DFT results

Task: estimate the r²SCAN+rVV10 result for a neutral vanadium-on-Co antisite in VCo2Ga3 (space group P4/mmm) (supercell of 24 atoms) (remark: doubtful).
Answer: mean density of states in a window of roughly ±0.4 eV centred on EF 0.498 states/eV per atom, spin polarization around the Fermi energy 6.30 %, total spin magnetic moment of the cell 7.015 μ_B and maximum local spin moment 1.778 μ_B

Q: What does r²SCAN+D3(BJ) give for the (100) surface of CsNaPtAs2 (space group Cmcm) (6.8 Å film)?
A: The EA is 0.7 eV.

Task: estimate the r²SCAN result for a film with its surfaces parallel to the (110) planes of PtZnIn (slab thickness of about 11 Å).
Answer: WF 4.4 eV

Q: What does GGA-PBEsol give for CoAl (space group P213)?
A: The mean density of states in a window of roughly ±0.2 eV centred on EF is 0.774 states/eV per atom.

Task: estimate the vdW-DF-C09 result for NiPt3O8 (space group P-3m1).
Answer: mixing energy relative to NiO2 and PtO2 in the P-3m1 structure 17.76 meV/atom

Q: What does GGA-PBEsol give for I substituting for Te (4-fold site) in CsAlTe2 (space group C2) (1 in 16)?
A: The energy of substitution is 0.6 eV.

Task: estimate the HSE result for a V_Ca^{0} center (8-fold site) in Ca3YPt4 (space group I4/mmm) (supercell of 32 atoms).
Answer: mean density of states in a window of roughly ±0.4 eV centred on EF 0.207 states/eV per atom

Q: What does HISS give for Ti3Si5C8 (space group P3m1)?
A: The computed largest gap near EF is 1.732 eV and the computed E_gap (HOMO-LUMO) is 1.732 eV.

Task: estimate the r²SCAN-L result for a V_S^{0} center in HfZrCS (space group P-3m1) (vs. pure elements, 32 atoms/cell) (remark: doubtful: it includes the strain energy of another functional's geometry).
Answer: formation energy 4.4 eV

Task: estimate the r²SCAN result for La2CrAl3 (10-10) (space group P63/mmc) (d_slab = 9.9 Å).
Answer: average nearest-neighbor distance ⟨dNN⟩ 2.928 Å, height difference between the highest and lowest nuclei in the film 8.556 Å and smallest interatomic separation 2.743 Å

Task: estimate the r²SCAN result for a La_Nb center in cubic BaNbO3 (on 1 of 7 sublattice sites).
Answer: energy of substitution -0.7 eV

Task: estimate the r²SCAN result for a 2D form of WReS4 (space group P-1) (1-layer-thick film) (remark: doubtful: it includes the strain energy of another functional's geometry).
Answer: heat of formation -0.7 eV atom⁻¹